Computed values

Task: estimate the TASK result for NbS (P-6m2) (remark: not checked against measurements).
Answer: Fermi surface area summed over both spins 36.9 Å⁻², mean Fermi velocity 6.52 ×10⁵ m/s and density of states at the Fermi level 0.604 states/(eV atom)

Task: estimate the r2SCAN+rVV10 result for antipolar orthorhombic (Pbca) ZrO2 with Al on 6.25% of the cation sites and compensating vacancies on 1.56% of the O sites (clamped to the polar phase's (111) plane at 0% biaxial strain, in its own lowest orientation, one quasi-random Zr30Al2O63 cell).
Answer: volume per cation site 33.54 Å³ and mean in-plane stress (positive if tensile) 2.2 GPa